Calculated properties

PET-OMat-S (machine-learned potential) gives Ga3Al2P3Sb2 (Imm2) a B0 of 62 GPa.
PBEsol predicts that SnHg3Se2Te2 (Fmm2) has a B0 of 53 GPa.
optPBE-vdW predicts that tetragonal RbKMgGeO4 (I-4, tetragonal) has a B0 of 57 GPa.
PBEsol predicts that TiCu5 (Cmmm) has a B0 of 159 GPa.
PBEsol predicts that orthorhombic Mg2ZnSi (Amm2, orthorhombic) has a B0 of 59 GPa.
PET-OMat-S (machine-learned potential) predicts that AlB3P2As2 (P3m1) has a B0 of 112 GPa.
PBEsol gives monoclinic La2AgP2O (C2/m, monoclinic) a B0 of 88 GPa.
SevenNet-0 (machine-learned potential) predicts that hexagonal Zr2TiC (P-6m2, hexagonal) has a B0 of 100 GPa.
PET-OMat-S (machine-learned potential) gives trigonal ordered In1.5Al0.5AsBi (P3m1, trigonal) a B0 of 38 GPa.
PBEsol gives Mg2BeHgTe4 (P-42m) a B0 of 42 GPa.
MACE-MPA-0 (machine-learned potential) gives orthorhombic TaV2Mn (Immm, orthorhombic) a B0 of 204 GPa.
PBEsol gives orthorhombic PdPtS2 (Pmmm, orthorhombic) a B0 of 129 GPa.
HSEsol predicts that orthorhombic In3RhGa2 (Immm, orthorhombic) has a B0 of 78 GPa.
r²SCAN gives cubic YAl (Pm-3m, cubic) a B0 of 66 GPa.
PBEsol predicts that tetragonal KNaLiVS4 (I-4, tetragonal) has a B0 of 26 GPa.
PET-OMat-S (machine-learned potential) gives tetragonal LaPtSn2Si (I4mm, tetragonal) a B0 of 85 GPa.
SevenNet-l3i5 (machine-learned potential) gives trigonal TiMo3Ga2C2 (P3m1, trigonal) a B0 of 183 GPa.
HSE06 predicts that cubic ordered Al0.75In0.25Te (Pm-3m, cubic) has a B0 of 56 GPa.
PET-MAD-S 1.6 (machine-learned potential) gives hexagonal SrPt3Si2 (P6/mmm, hexagonal) a B0 of 146 GPa.
rVV10 predicts that trigonal ordered Zr0.5Ti0.5SeTe (P3m1, trigonal) has a B0 of 32 GPa.
PBEsol gives rhombohedral BaSrAsBr (R3m, rhombohedral) a B0 of 28 GPa.
PBEsol predicts that cubic SrMgTl2 (Fm-3m, cubic) has a B0 of 37 GPa.
PBEsol predicts that SrSbAsO6 (P312) has a B0 of 107 GPa.
PET-OMat-S (machine-learned potential) predicts that Na2Li4AcScP4 (C2/m) has a B0 of 43 GPa.